First-principles data

With DFT (r2SCAN), we obtain for a two-dimensional crystal of W2MoS6 a VBM depth below vacuum of 6.0 eV.

Calculations on a sheet of CdI2 with rSCAN yield a VBM depth below vacuum of 6.7 eV.

With DFT (PBEsol), we obtain for a sheet of BiSb3Se2Te4 a VBM depth below vacuum of 5.1 eV.

With PBE+U, we obtain for a sheet of WMoTe4 a VBM depth below vacuum of 4.8 eV.

With RPBE, we obtain for a sheet of VS2 (on the lattice of TaS2) a VBM depth below vacuum of 5.9 eV.

Calculations on a two-dimensional crystal of thallous bromide (+0.8% biaxial strain in its plane) with DFT (PBE) yield a VBM depth below vacuum of 5.5 eV.

Calculations on a two-dimensional crystal of HfZrSn4S12 with DFT (PBE) yield a VBM depth below vacuum of 6.7 eV.

Calculations on a two-dimensional crystal of ordered HfSe1.5S0.5 with DFT (PBE) yield a VBM depth below vacuum of 5.6 eV.

With DFT (PBE), we obtain for a sheet of Cd2In2O5 a VBM depth below vacuum of 7.7 eV.

Calculations on a two-dimensional crystal of InGaSSe with DFT (r2SCAN) (remark: doubtful) yield a VBM depth below vacuum of 6.2 eV.

With DFT (PBE), we obtain for a two-dimensional crystal of CoC2N2S2 a VBM depth below vacuum of 4.8 eV.

Calculations on a two-dimensional crystal of tungsten(IV) selenide with PBE0@PBE yield a VBM depth below vacuum of 5.6 eV.